Calculated properties

HfTiIr6 (Fm-3m) | DFT-r2SCAN | G-modulus: 174 GPa | Young's modulus of elasticity: 440 GPa
Ga3Al5O12 (R3) | DFT-r2SCAN | G-modulus: 139 GPa | Young's modulus of elasticity: 351 GPa